Relaxed structures from a DFT study of these cases:
- C on O's site with added H near the interface of amorphous HfO2 on amorphous InGaZn4O7
- C on O's site near the interface of amorphous HfO2 on amorphous InGaZn4O7

They can include metastable forms and reference structures, such as a clean host or a free molecule. Learned potentials proposed many of the starting structures, and made any amorphous part.

A periodic cell (CGa11HHf40In11O156Zn44, charge -1), relaxed in r2SCAN:
264
Lattice="11 0 0 0 11 0 0 0 26.5684" pbc="T T T"
O 4.378 8.568 0.153
O 10.942 7.086 0.559
O 2.925 6.442 0.7
In 1.488 2.478 0.836
O 6.763 8.932 0.941
O 9.714 9.468 0.879
Zn 7.348 7.074 1.135
Zn 0.149 10.757 1.066
O 6.184 5.513 1.322
Zn 5.921 1.746 1.423
O 1.87 9.933 1.444
O 1.272 4.43 1.476
Zn 2.868 8.331 1.505
O 5.176 10.941 1.533
In 7.992 10.468 1.614
O 10.872 1.543 2.015
Zn 4.449 5.995 1.987
Zn 3.329 0.025 2.148
Zn 10.172 7.91 2.188
O 7.821 1.407 2.326
O 2.65 1.832 2.457
O 5.414 3.207 2.545
Zn 5.547 9.106 2.562
O 8.918 4.096 2.664
Zn 6.939 4.324 2.707
Ga 9.32 2.334 2.785
O 8.44 7.233 2.77
O 4.244 7.766 2.893
Zn 1.494 5.151 3.209
O 3.473 5.378 3.596
O 0.147 6.501 3.623
O 7.057 9.939 3.597
Zn 1.009 1.822 3.699
In 3.771 3.189 3.735
O 10.29 9.172 3.892
O 4.013 10.567 3.998
In 9.061 5.7 4.104
Zn 5.806 0.258 4.372
O 1.752 3.495 4.422
O 10.01 1.867 4.514
O 2.217 8.35 4.543
Zn 8.252 8.747 4.539
O 7.115 4.864 4.609
Ga 3.612 6.984 4.649
Ga 0.435 7.949 4.74
Zn 10.193 10.931 4.739
O 5.069 2.068 5.022
O 1.294 0.284 5.075
Ga 2.764 10.02 5.164
Zn 6.445 3.343 5.529
O 8.327 7.189 5.643
O 5.093 7.357 5.68
O 10.106 4.958 5.824
Zn 1.106 4.692 5.886
Zn 9.612 3.073 6.119
Zn 6.571 6.122 6.089
O 8.918 10.324 6.077
O 2.454 6.086 6.192
O 6.031 10.86 6.36
Ga 1.214 1.381 6.609
O 0.144 7.932 6.55
O 7.837 2.379 6.658
Zn 5.379 8.987 6.684
Zn 4.714 1.338 6.772
Ga 7.736 0.491 6.893
O 0.536 3.042 6.922
O 5.376 4.468 6.86
O 3.316 9.468 6.87
O 2.878 1.102 7.333
In 9.525 6.572 7.288
Zn 10.296 9.579 7.387
Zn 3.784 5.352 7.505
Zn 2.006 7.682 7.542
O 0.033 0.408 7.644
O 7.707 5.508 7.878
O 6.371 8.387 8.255
Ga 2.686 10.483 8.439
O 5.202 2.012 8.543
In 6.489 3.717 8.542
O 7.716 0.314 8.709
Zn 0.759 3.961 8.71
O 10.786 5.638 8.701
O 9.427 8.41 8.732
O 3.447 6.941 8.76
O 1.382 9.188 8.752
O 2.704 4.176 8.921
Zn 3.344 2.375 9.269
Ga 0.24 1.019 9.387
Zn 4.64 8.34 9.403
In 6.856 6.572 9.452
Zn 5.776 0.491 9.56
O 4.188 10.246 9.59
O 2.051 0.818 9.769
O 10.773 2.707 9.798
O 5.415 5.112 9.787
In 7.778 9.414 9.764
In 10.962 9.041 10.324
O 10.111 10.985 10.345
Ga 10.321 5.966 10.424
Zn 8.197 1.408 10.468
O 7.324 3.163 10.451
In 3.47 5.535 10.472
O 6.209 8.113 10.728
O 8.47 6.196 10.815
O 0.491 7.2 11.102
O 6.91 10.969 11.052
O 3.969 2.115 11.169
In 3.319 0.019 11.522
O 9.025 8.982 11.488
Zn 8.373 4.34 11.607
O 10.39 4.633 11.715
O 3.752 7.257 11.679
Zn 10.691 2.706 11.751
O 1.559 9.876 11.909
Zn 5.647 2.917 12.004
O 2.253 4.793 12.067
Zn 2.06 8.02 12.106
Zn 9.48 10.752 12.24
O 9.073 1.687 12.291
Zn 2.579 2.853 12.3
Ga 5.276 8.043 12.34
Zn 8.417 7.465 12.46
O 4.752 9.788 12.598
O 5.045 4.675 12.886
O 0.949 1.969 12.987
Zn 6.344 10.976 12.958
Zn 0.49 5.568 13.057
O 6.633 7.244 13.312
O 3.344 0.731 13.608
C 6.253 1.849 13.593
O 8.239 4.253 13.58
Zn 3.367 5.152 13.694
O 1.468 7.174 13.742
Zn 1.175 10.985 13.709
Ga 8.083 2.343 13.84
Zn 6.564 5.29 13.765
O 9.599 6.763 13.87
O 10.277 10.081 13.869
O 2.953 3.225 14.297
Zn 10.814 8.233 14.301
O 7.204 9.687 14.296
Zn 4.045 10.081 14.547
O 10.933 4.387 14.7
Hf 4.537 1.913 14.773
O 4.509 8.156 14.826
Hf 1.118 2.781 14.988
O 2.113 9.694 14.965
O 9.254 1.635 15.166
H 5.011 4.337 15.215
Hf 9.233 5.339 15.316
Hf 8.807 10.449 15.338
Hf 6.592 8.008 15.38
O 2.996 5.719 15.541
Hf 2.545 7.691 15.462
O 0.993 0.946 15.647
O 7.166 6.013 15.582
O 5.016 3.748 15.987
O 4.71 0.48 16.138
O 8.517 8.423 16.073
O 0.611 7.866 16.158
O 8.156 3.878 16.285
O 7.572 0.455 16.618
O 10.293 10.04 16.594
O 1.866 3.335 16.824
Hf 1.324 10.301 16.886
O 5.93 8.96 17.067
Hf 8.733 2.141 17.19
O 9.729 6.065 17.163
O 5.161 6.288 17.165
Hf 3.33 4.74 17.32
O 2.881 8.726 17.254
Hf 6.592 4.751 17.442
Hf 10.062 8.066 17.433
Hf 5.888 10.964 17.734
O 1.946 0.707 18.123
O 10.246 3.546 18.068
Hf 4.475 7.867 18.196
O 10.108 1.051 18.297
O 7.225 2.812 18.337
Hf 0.891 2.308 18.511
O 4.864 4.082 18.487
O 2.916 6.268 18.534
O 0.31 9.377 18.64
O 7.636 5.797 18.79
O 8.738 8.635 18.939
O 4.743 9.798 19.016
O 7.454 0.181 19.098
O 5.087 1.409 19.245
Hf 9.559 5.126 19.207
O 2.29 3.799 19.257
O 0.261 6.802 19.396
Hf 9.355 10.591 19.571
O 5.594 7.371 19.877
Hf 4.158 3.156 20.136
Hf 1.775 5.62 20.238
Hf 7.186 1.937 20.323
Hf 7.636 7.678 20.332
O 8.628 3.61 20.38
Hf 1.022 8.722 20.385
O 0.606 1.963 20.515
O 2.369 10.26 20.58
Hf 4.335 10.903 20.59
O 10.905 4.634 20.771
O 8.97 1.093 20.856
O 2.641 7.521 20.867
O 8.937 6.375 20.977
O 5.878 3.365 21.123
O 10.85 10.296 21.062
O 3.313 1.608 21.207
O 3.549 4.919 21.268
O 8.333 9.479 21.317
O 6.131 0.483 21.476
Hf 9.988 2.72 21.576
Hf 4.673 7.319 21.721
Hf 1.551 0.676 21.852
O 4.683 9.391 21.939
O 10.935 7.923 22.071
O 6.687 7.949 22.197
O 1.36 5.823 22.401
Hf 10.161 5.876 22.544
O 7.847 2.492 22.685
O 5.761 5.832 22.663
Hf 6.582 10.001 22.746
O 1.693 3.143 22.93
Hf 9.884 9.815 22.872
O 10.81 1.099 22.959
Hf 6.526 4.01 22.996
O 1.563 9.681 23.023
O 10.274 3.896 23.227
Hf 2.912 4.563 23.208
O 3.587 7.209 23.426
Hf 1.567 7.658 23.425
O 8.264 5.435 23.491
O 4.613 3.407 23.636
O 8.276 10.832 23.591
O 2.366 0.911 23.791
O 8.849 8.19 23.78
Hf 7.089 7.034 24.129
O 5.721 0.541 24.254
Hf 0.507 2.41 24.5
O 10.968 6.694 24.489
O 6.075 8.853 24.539
Hf 7.744 1.453 24.68
O 10.742 9.665 24.782
Hf 4.058 1.805 24.863
Zn 9.12 4.086 24.934
O 2.46 5.595 24.909
O 7.163 3.522 24.996
Hf 1.82 10.372 25.027
O 9.528 2.044 25.139
O 5.584 6.064 25.279
O 2.131 8.352 25.267
O 2.387 2.872 25.547
Hf 3.886 7.097 25.52
O 10.972 4.064 25.747
Hf 9.847 8.064 25.659
O 3.652 10.969 25.787
O 8.178 6.976 25.928
O 0.814 0.851 26.057
Hf 5.553 10.128 26.102
O 7.277 0.354 26.346
Zn 5.892 4.348 26.299
O 5.086 2.551 26.383
Hf 1.072 5.606 26.423

A periodic cell (CGa11HHf40In11O156Zn44, charge +5), relaxed in r2SCAN:
264
Lattice="11 0 0 0 11 0 0 0 26.5684" pbc="T T T"
O 4.389 8.643 0.137
O 10.976 7.191 0.548
O 2.961 6.502 0.638
O 9.71 9.549 0.832
In 1.384 2.609 0.886
O 6.762 8.996 0.943
Zn 7.337 7.134 1.132
O 1.909 10.053 1.116
Zn 0.052 10.882 1.169
O 6.165 5.587 1.291
Zn 5.855 1.869 1.474
O 1.263 4.559 1.508
Zn 2.892 8.393 1.453
O 5.205 0.023 1.554
In 7.966 10.544 1.612
Zn 4.39 5.958 1.966
Zn 3.337 0.14 2.116
O 10.788 1.626 2.073
Zn 10.128 7.907 2.192
O 7.74 1.492 2.258
O 2.555 1.876 2.476
O 5.257 3.354 2.521
Zn 5.553 9.154 2.555
O 8.815 4.16 2.697
Zn 6.841 4.403 2.722
Ga 9.213 2.403 2.821
O 8.38 7.296 2.806
O 4.241 7.815 2.828
Zn 1.411 5.211 3.285
O 3.393 5.463 3.636
O 7.026 10 3.603
Zn 0.92 1.878 3.748
O 0.028 6.506 3.669
In 3.661 3.241 3.766
O 10.263 9.188 3.869
O 3.919 10.555 3.948
In 8.958 5.73 4.151
Zn 5.705 0.243 4.38
O 9.869 1.879 4.537
O 1.656 3.545 4.47
Ga 3.639 7.118 4.524
O 2.151 8.334 4.516
Zn 8.174 8.721 4.501
O 6.989 4.901 4.644
Zn 10.108 10.943 4.685
Ga 0.362 7.947 4.774
O 4.975 2.069 5.012
O 1.216 0.302 5.059
Ga 2.673 10.025 5.134
Zn 6.304 3.375 5.513
O 8.191 7.204 5.703
O 4.983 7.384 5.73
O 9.941 4.939 5.888
Zn 0.927 4.656 5.969
O 8.828 10.365 6.034
Zn 9.463 3.052 6.127
Zn 6.45 6.139 6.136
O 2.212 6.021 6.427
O 5.913 10.842 6.392
Ga 1.122 1.33 6.627
O 0.017 7.927 6.568
O 7.672 2.406 6.742
Zn 4.599 1.343 6.76
Zn 5.28 8.98 6.769
O 3.214 9.483 6.841
Ga 7.625 0.489 6.853
O 5.286 4.474 6.948
O 0.353 2.94 6.953
In 9.384 6.538 7.333
Zn 10.08 9.524 7.31
O 2.791 1.123 7.383
Zn 3.623 5.244 7.475
Zn 1.829 7.54 7.636
O 0.151 0.15 7.692
O 7.544 5.509 8.053
O 6.268 8.301 8.404
Ga 2.545 10.404 8.374
In 6.521 3.62 8.482
O 5.122 2.007 8.559
O 7.713 0.212 8.652
Zn 0.574 3.846 8.735
O 10.676 5.579 8.721
O 9.363 8.352 8.737
O 3.512 6.815 8.907
O 2.537 4.07 8.995
O 1.484 8.967 8.957
Zn 3.238 2.284 9.235
Zn 5.744 0.433 9.425
Ga 0.127 0.851 9.402
Zn 4.555 8.332 9.472
O 4.118 10.219 9.529
In 6.612 6.437 9.675
In 7.689 9.302 9.749
O 1.945 0.737 9.777
O 10.553 2.521 9.761
O 5.339 4.787 10.24
Zn 8.304 1.265 10.316
In 10.855 8.905 10.321
O 7.326 3.005 10.441
Ga 10.218 5.902 10.435
O 10.023 10.844 10.429
In 3.311 5.449 10.468
O 8.356 6.091 10.892
O 6.829 10.933 10.933
O 5.97 8.035 10.964
O 0.452 7.071 11.179
O 3.914 1.93 11.261
In 3.168 10.894 11.336
Zn 5.53 3.151 11.529
Zn 8.393 4.216 11.526
O 8.906 8.787 11.457
O 10.364 4.478 11.628
Zn 10.711 2.551 11.712
O 1.53 9.787 11.995
O 2.284 4.647 12.146
Zn 2.043 7.947 12.135
O 3.734 6.941 12.172
O 9.053 1.551 12.262
Zn 2.578 2.756 12.364
Zn 9.137 10.491 12.396
Zn 8.309 7.332 12.513
Ga 5.141 8.061 12.66
Zn 6.185 10.95 12.714
O 4.51 9.927 12.788
Zn 0.542 5.483 12.915
O 0.958 1.768 12.955
O 6.102 1.9 13.195
O 4.987 4.192 13.372
Ga 7.933 2.232 13.498
O 8.112 4.112 13.573
Zn 3.438 5.423 13.573
O 6.591 7.181 13.599
O 9.637 6.524 13.731
Zn 0.913 10.751 13.716
O 1.537 7.114 13.797
O 7.639 10.351 13.78
Zn 6.471 5.197 13.914
O 10.216 9.726 13.954
Zn 10.831 7.946 14.296
O 2.988 2.602 14.378
O 0.073 4.358 14.471
Hf 4.896 2.517 14.816
O 4.55 8.195 14.846
Zn 4.037 10.157 14.786
Hf 1.034 2.634 14.953
O 2.124 9.735 15.024
Hf 9.293 5.193 15.177
C 7.889 1.599 15.335
Hf 8.703 9.809 15.401
O 3.108 5.705 15.494
Hf 2.528 7.666 15.545
O 0.658 0.815 15.556
Hf 6.417 7.671 15.717
O 4.749 0.654 15.774
O 7.177 5.515 15.779
O 8.502 7.849 15.826
O 8.792 0.885 15.918
O 6.892 1.945 16.042
O 9.663 3.225 16.188
O 0.612 7.633 16.176
O 4.98 3.827 16.282
O 6.675 9.633 16.334
O 10.173 9.703 16.739
O 1.73 3.294 16.764
H 10.191 3.759 16.825
Hf 1.194 10.342 16.94
O 9.666 5.716 17.122
Hf 3.259 4.576 17.175
O 5.385 6.881 17.253
O 2.822 8.797 17.293
Hf 5.903 0.178 17.465
Hf 10.193 7.702 17.572
Hf 6.507 4.922 17.692
Hf 9.011 2.005 17.827
O 2.258 0.7 17.895
O 10.628 0.795 18.166
O 2.791 6.224 18.244
O 7.755 0.412 18.367
O 7.585 3.345 18.421
Hf 1.155 2.194 18.549
Hf 4.08 7.832 18.545
O 10.385 3.363 18.6
O 4.822 4.494 18.647
O 4.932 9.898 18.645
O 8.694 8.589 18.741
O 0.343 9.222 18.774
O 7.644 6.044 18.906
O 5.268 1.61 19.111
O 2.382 3.816 19.169
O 0.119 6.575 19.15
Hf 9.464 5.091 19.361
Hf 9.536 10.386 19.433
O 5.613 7.537 19.901
Hf 1.769 5.635 20.111
O 9.122 1.384 20.223
Hf 4.21 3.304 20.194
Hf 4.475 0.013 20.341
Hf 7.687 7.746 20.301
O 2.514 10.464 20.331
O 2.884 7.599 20.377
O 0.928 1.983 20.533
Hf 7.241 2.143 20.537
Hf 1.245 8.936 20.57
O 8.648 3.814 20.764
O 0.022 4.674 20.812
O 9.026 6.475 21
O 10.931 10.474 20.999
O 5.928 3.604 21.102
O 8.577 9.54 21.067
O 6.329 0.445 21.211
O 3.563 1.634 21.249
O 3.507 4.98 21.202
Hf 10.275 2.764 21.466
Hf 4.787 7.5 21.765
O 4.682 9.581 21.805
Hf 1.757 0.688 21.945
O 10.948 8.024 22.047
O 6.764 8.187 22.185
O 1.435 6.037 22.297
O 7.626 2.399 22.611
Hf 10.217 5.908 22.558
O 5.874 6.001 22.592
O 1.818 9.606 22.57
O 10.883 1.194 22.834
Hf 9.902 9.888 22.782
Hf 6.43 10.193 22.827
O 1.824 3.176 22.968
Hf 6.603 4.168 23.024
O 10.343 3.902 23.185
Hf 2.931 4.717 23.175
O 3.553 7.297 23.34
O 8.267 10.903 23.437
O 8.325 5.524 23.517
Hf 1.509 7.816 23.507
O 4.661 3.602 23.644
O 8.884 8.343 23.79
O 2.277 0.846 23.951
Hf 7.169 7.175 24.117
O 5.696 0.604 24.16
Hf 0.554 2.413 24.499
O 10.948 6.73 24.49
O 5.978 8.902 24.516
O 0.019 9.613 24.569
Hf 7.756 1.507 24.651
Hf 4.055 1.983 24.877
Zn 9.21 4.128 24.931
O 2.459 5.705 24.874
O 9.564 2.048 25.02
O 7.267 3.583 24.951
O 5.65 6.124 25.2
O 2.23 8.458 25.275
Hf 3.952 7.169 25.467
Hf 1.935 10.46 25.486
O 2.413 2.915 25.618
Hf 9.884 8.186 25.656
O 0.024 4.079 25.754
O 3.767 0.175 25.891
O 8.21 7.125 25.925
Hf 5.585 10.19 26.138
O 7.337 0.333 26.246
O 0.734 0.962 26.154
O 5.216 2.623 26.321
Zn 5.977 4.44 26.263
Hf 1.095 5.685 26.426

A periodic cell (CGa11HHf40In11O156Zn44, charge +5), relaxed in r2SCAN:
264
Lattice="11 0 0 0 11 0 0 0 26.5684" pbc="T T T"
O 4.459 8.563 0.073
O 10.989 7.202 0.546
O 2.984 6.463 0.607
O 9.732 9.567 0.836
In 1.394 2.626 0.864
O 6.772 9.003 0.973
Zn 7.364 7.148 1.138
O 1.944 10.044 1.093
Zn 0.084 10.889 1.169
O 6.171 5.619 1.306
Zn 2.932 8.38 1.38
Zn 5.851 1.851 1.491
O 1.268 4.569 1.497
O 5.2 0.01 1.551
In 7.988 10.543 1.632
Zn 4.386 5.955 1.968
Zn 3.338 0.137 2.12
O 10.796 1.638 2.058
Zn 10.145 7.902 2.201
O 7.744 1.495 2.257
O 2.561 1.882 2.455
O 5.252 3.371 2.493
Zn 5.559 9.162 2.584
O 8.813 4.163 2.701
Zn 6.842 4.406 2.733
Ga 9.219 2.407 2.819
O 8.394 7.299 2.811
O 4.235 7.825 2.802
Zn 1.411 5.21 3.281
O 3.394 5.47 3.636
O 7.039 10.004 3.612
Zn 0.925 1.878 3.736
O 0.031 6.501 3.671
In 3.664 3.246 3.758
O 10.278 9.184 3.872
O 3.928 10.55 3.94
In 8.956 5.733 4.162
Zn 5.713 0.247 4.381
O 9.877 1.873 4.53
O 1.659 3.544 4.458
Ga 3.651 7.132 4.505
O 2.155 8.328 4.529
Zn 8.184 8.731 4.535
O 6.984 4.897 4.648
Zn 10.119 10.938 4.692
Ga 0.367 7.937 4.782
O 4.974 2.071 4.999
O 1.225 0.304 5.051
Ga 2.68 10.024 5.128
Zn 6.304 3.372 5.523
O 8.188 7.196 5.713
O 4.997 7.392 5.704
O 9.935 4.93 5.891
Zn 0.92 4.643 5.966
O 8.829 10.345 6.027
Zn 9.464 3.042 6.126
Zn 6.444 6.137 6.146
O 5.923 10.84 6.379
O 2.198 5.99 6.457
Ga 1.118 1.324 6.624
O 0 7.903 6.571
Zn 4.595 1.323 6.746
O 7.677 2.393 6.735
Zn 5.291 8.977 6.766
O 3.252 9.508 6.823
Ga 7.633 0.475 6.856
O 0.353 2.936 6.948
O 5.286 4.472 6.953
Zn 10.083 9.508 7.319
O 2.786 1.125 7.381
In 9.379 6.52 7.353
Zn 3.617 5.22 7.503
O 0.109 0.167 7.674
Zn 1.787 7.481 7.672
O 7.547 5.491 8.061
O 6.272 8.277 8.39
Ga 2.551 10.383 8.356
O 5.133 1.983 8.538
In 6.527 3.599 8.477
O 7.714 0.189 8.651
Zn 0.585 3.829 8.734
O 10.676 5.555 8.742
O 9.358 8.341 8.746
O 3.474 6.79 8.923
O 1.451 8.968 8.907
O 2.542 4.046 9.021
Zn 3.249 2.256 9.22
Zn 5.743 0.409 9.418
Ga 0.116 0.838 9.395
Zn 4.55 8.297 9.441
O 4.117 10.189 9.506
In 6.624 6.402 9.695
O 1.934 0.699 9.761
O 10.575 2.516 9.776
In 7.686 9.271 9.758
O 5.322 4.768 10.239
Zn 8.298 1.239 10.333
In 10.855 8.897 10.324
O 7.337 2.986 10.417
O 10.015 10.836 10.437
In 3.287 5.434 10.502
Ga 10.239 5.849 10.471
O 8.374 6.061 10.909
O 5.932 7.992 10.936
O 6.833 10.898 10.927
O 3.934 1.883 11.213
O 0.426 7.069 11.166
In 3.148 10.844 11.307
Zn 5.545 3.133 11.507
O 8.899 8.774 11.495
Zn 8.377 4.185 11.561
Zn 10.708 2.508 11.728
O 10.366 4.442 11.696
O 1.519 9.697 11.952
O 2.21 4.618 12.179
O 3.691 6.902 12.204
Zn 1.954 7.835 12.203
O 9.056 1.547 12.288
Zn 2.571 2.73 12.254
Zn 9.135 10.48 12.422
Zn 8.385 7.276 12.552
Ga 5.126 8.018 12.638
O 4.528 9.904 12.716
Zn 6.197 10.935 12.705
O 1.005 1.668 12.9
Zn 0.398 5.366 13.105
O 6.122 1.887 13.154
O 5.015 4.202 13.335
Ga 7.95 2.223 13.549
O 8.058 4.094 13.547
Zn 3.421 5.346 13.573
O 6.618 7.229 13.56
Zn 0.893 10.679 13.633
O 9.624 6.42 13.845
O 7.675 10.524 13.826
Zn 6.487 5.238 13.89
O 1.419 6.986 13.87
O 10.188 9.726 14.023
O 3.043 2.616 14.234
Zn 10.734 7.918 14.375
Zn 4.01 10.127 14.647
Hf 4.927 2.517 14.731
O 10.832 4.003 14.664
O 4.539 8.165 14.763
Hf 1.153 2.514 14.907
O 2.133 9.69 14.906
C 7.837 1.649 15.416
Hf 9.222 5.081 15.375
O 0.658 0.768 15.535
O 3.118 5.673 15.489
Hf 2.583 7.642 15.501
Hf 8.671 9.936 15.48
O 4.503 0.645 15.694
O 7.167 5.704 15.726
Hf 6.436 7.699 15.688
O 8.525 7.986 15.873
O 6.692 1.694 15.963
O 8.784 1.061 16.083
O 5.083 3.815 16.214
O 0.676 7.938 16.211
O 6.615 9.709 16.264
O 8.363 3.649 16.611
O 1.892 3.201 16.694
Hf 1.209 10.232 16.839
O 10.109 9.838 16.867
O 9.872 5.848 17.111
Hf 3.369 4.545 17.17
O 5.406 6.909 17.21
O 2.927 8.764 17.209
Hf 5.628 0.197 17.328
Hf 6.694 4.718 17.608
Hf 10.227 7.8 17.572
O 2.188 0.596 17.854
Hf 8.909 2.191 17.971
O 10.539 0.913 18.181
O 2.846 6.202 18.227
O 7.636 0.292 18.421
Hf 1.166 2.166 18.442
O 10.404 3.448 18.469
Hf 4.17 7.81 18.504
O 4.932 4.469 18.606
O 4.927 9.838 18.625
O 7.291 3.072 18.813
O 7.771 5.912 18.824
O 8.765 8.597 18.786
O 0.434 9.271 18.759
O 4.938 1.521 18.86
O 2.455 3.789 19.098
O 0.217 6.693 19.204
H 7.247 0.255 19.322
Hf 9.666 5.205 19.329
Hf 9.678 10.427 19.396
O 5.693 7.525 19.897
Hf 4.279 3.271 20.12
Hf 1.897 5.637 20.068
Hf 4.467 0.028 20.273
O 9.156 1.402 20.258
Hf 7.741 7.766 20.309
O 2.548 10.443 20.321
O 1.01 1.942 20.443
O 2.971 7.591 20.384
Hf 1.29 8.89 20.567
O 0.188 4.671 20.743
Hf 7.403 2.359 20.818
O 8.854 3.88 20.775
O 6.405 0.535 21.043
O 9.089 6.505 20.993
O 0.003 10.463 20.982
O 8.61 9.604 21.057
O 5.875 3.628 21.247
O 3.491 4.894 21.201
O 3.623 1.627 21.259
Hf 10.469 2.81 21.448
Hf 4.831 7.59 21.754
O 4.75 9.651 21.784
Hf 1.821 0.683 21.921
O 10.979 8.052 22.06
O 6.826 8.267 22.16
O 1.462 6.057 22.305
O 5.939 6.092 22.547
Hf 10.235 5.933 22.58
O 1.894 9.592 22.555
Hf 6.503 10.292 22.749
O 10.91 1.172 22.806
O 7.656 2.606 22.795
Hf 9.933 9.953 22.757
O 1.751 3.087 22.855
Hf 2.839 4.648 23.136
O 10.396 3.941 23.176
Hf 6.488 4.293 23.202
O 3.605 7.332 23.337
O 8.308 0.014 23.407
Hf 1.545 7.824 23.508
O 8.36 5.579 23.554
O 4.59 3.648 23.711
O 8.925 8.416 23.788
O 2.298 0.834 23.947
O 5.744 0.704 24.073
Hf 7.224 7.264 24.094
Hf 0.557 2.378 24.497
O 10.955 6.749 24.49
O 6.068 8.995 24.463
O 0.072 9.638 24.558
Hf 7.756 1.557 24.714
O 2.449 5.694 24.831
Hf 4.079 1.954 24.875
Zn 9.235 4.158 24.923
O 9.59 2.056 25.03
O 7.303 3.639 25.085
O 5.704 6.059 25.105
O 2.252 8.426 25.297
Hf 3.979 7.09 25.423
Hf 1.96 10.439 25.47
O 2.414 2.916 25.565
O 0.049 4.077 25.745
Hf 9.918 8.227 25.656
O 3.818 0.127 25.847
O 8.218 7.213 25.924
Hf 5.621 10.15 26.144
O 0.771 0.954 26.153
O 7.35 0.32 26.253
O 5.225 2.594 26.326
Zn 6 4.426 26.35
Hf 1.102 5.695 26.41
